Simulation summary

derived from evGW0 from r2SCAN and from G₀W₀@r2SCAN run on Hf2N2Te (#36) finished: widening by evGW0 of the gap by G0W0 = 0.13 eV